First-principles data

According to r²SCAN+rVV10, TiRuS₃ (space group Pna2₁) has a density of 4.99 g/cm³, an energy above competing phases of 97 meV/atom and a cohesive energy of 5.24 eV/atom.

At the r²SCAN+rVV10 level, Li₂YbGeTe₄ (space group I-42m) shows a density of 5.64 g/cm³, an energy above competing phases of 81 meV/atom and a cohesive energy of 3.31 eV/atom.